First-principles data

Compound & Method & Result \\
\hline
Mo Σ3(111) grain boundary with S substituted at the tight site & LDA (VASP, on a learned potential's structure) & segregation energy per defect -2.20 eV; E_GB -0.0485 J/m² \\
Al for Si in plane 2 (site 3, with 4 Si as neighbours) at a contact of amorphous Ni0.50Si0.50 on Si, sample 4 & a tunnelling model on HSE06+SOC (our DFT code) & log10 of the specific contact resistance in Ω cm² -9.29 \\
Σ5(310) copper grain boundary (2-fold cell) with carbon segregated to interstitial site 1 and oxygen to the spacious substitutional site & PET-MAD (a learned potential) & segregation energy per defect -0.485 eV; E_GB 0.565 J/m²; GB expansion e_GB 0.824 Å \\
a (20-21) grain boundary in Ru with O in hole 3 and O for its roomy atom & PET-MAD (a learned potential) & segregation energy per defect -0.937 eV; E_GB -0.429 J/m²; GB expansion e_GB 1.09 Å \\
Σ27(552) grain boundary in Mo (structure 2) with O at interstitial site 1 & PET-MAD (a learned potential) & segregation energy per defect -2.48 eV; E_GB 1.01 J/m²; GB expansion e_GB 0.373 Å \\
In substituting for Si in the amorphous Ti₀.₅₀(Si,Ge)0.50 film of a contact to Si₀.₅Ge₀.₅ (sample 4, site 8, 6 Ti and 2 Si neighbors) & a tunnelling model on r2SCAN (VASP, relaxed) & log10 of the specific contact resistance in Ω cm² -9.03 \\
oxygen on a monolayer of Re on Ir on Cu(111) at +3.8% strain & r2SCAN (our DFT code) & O adsorption energy at 1/4 ML coverage -3.35 eV; E_ads(O) from 1/4 to 1/2 ML -3.27 eV; incremental adsorption energy of O from 1/2 to 1 ML coverage -2.99 eV; O–surface stretching frequency at 1/4 ML 570 cm⁻¹ \\
In-doped a-Ti₀.₅₀Si₀.₅₀/Si contact (sample 24, dopant on Si site 4 in plane 2, with 4 Si neighbors) & HSE06+SOC & E_seg (bulk → site) -0.807 eV; change in n-type Schottky barrier height 0.415 eV \\